* aqueous cleavage of the Si-O bond of SiF3-OGe(OH)3 (a cluster model of SiGe's oxide) by water (helped by H3PO4), associative pathway, 3 additional explicit waters, etchant concentration 1 mol/L: ωB97M-V/C-PCM//B3LYP-D4 (remark: this method missed its lab check) free energy of the pre-reaction complex with respect to the isolated reactants at 25 °C 39.8 kJ mol⁻¹, free energy of the Si–O bond-forming transition state TS1 relative to the isolated reactants at 25 °C 44.8 kJ mol⁻¹, free-energy difference at 25 °C (first intermediate, an adduct, minus separated reactants) 10.0 kJ mol⁻¹, free energy of the second transition state (formation of the Si–O bond) relative to the isolated reactants at 25 °C 39.7 kJ mol⁻¹, ΔG(separated reactants → adduct Int2) at 25 °C 30.7 kJ mol⁻¹, ΔG‡ for Si-O cleavage with H transfer via TS3 measured from the separated reactants at 25 °C 41.9 kJ mol⁻¹
* RuCl(CO)* → Ru(CO)* + Cl* on the Al-terminated RuAl(100) surface: rev-vdW-DF2 Ru–Cl distance in the transition state, breaking bond 3.18 Å, magnitude of the TS imaginary frequency with the slab atoms held fixed 78 1/cm, net Bader charge of the adsorbate at the transition state -2.52 e, zero-point energy contribution to the forward activation barrier -0.01 eV